First-principles data

## amorphous InGaZnO4 of low density (5.53 g/cm³), In atom (bonded to 5 O at 2.04 to 2.21 Å), defect-free, quenched sample 7
HSE06 on r²SCAN geometries results
remark: such values missed their lab check, which had only other elements; a learned potential made the glass
quadrupole coupling C_Q of ¹¹⁵In: 275 MHz